First-principles data

With the study of a defect in HSE06 (with r2SCAN+rVV10's lattice and size correction), we obtain for Ge on As's site in wurtzite AlAs (P63mc) a donor level below the CBM (HSE06) of 2.37 eV, a HSE06 defect acceptor level above the VBM of 0.43 eV and a HSE06 energy separation between the deepest defect level and the nearest band edge of 0.43 eV.